Simulation summary

crystal; space group; case; method; atomic volume [A^3/atom]
Cu1 Mg1 O2; #67; +1.5% uniaxial strain parallel to [010]; SevenNet-0 (machine-learned potential); 9.8